Calculated properties

crystal & space group & functional & remark & formation energy [eV per atom] \\
\hline
Zn4SSeTe2 & R3m & DFT (PBEsol) & - & -0.52 \\
Cd4STe3 & Pmn2_1 & r²SCAN+SOC & doubtful: it includes the strain energy of another functional's geometry & -0.61 \\